{"compound": "Al1 Ir1", "space_group": "#221", "system": "random distribution of Mg on the Al sublattice, 6.1 defects per 100 lattice sites, i.e. 12% of the Al sublattice", "method": "DFT-PBEsol", "shortest distance from Mg to the nearest Mg [Å]": 2.95, "shortest distance from Mg to the nearest Al [Å]": 2.96, "shortest distance from Mg to the nearest Ir [Å]": 2.58, "shortest distance from Al to the nearest Al [Å]": 2.98, "shortest distance from Al to the nearest Ir [Å]": 2.52, "shortest distance from Ir to the nearest Ir [Å]": 2.90}